First-principles data

TiIr2O7 [P21/c]
functional: r2SCAN+rVV10
largest atomic moment: 0.28 μB
magnetisation: 0.00 T
size of the spin polarisation at Fermi level: 0.00 %
lead of parallel spins over the best other order: -17 meV per magnetic atom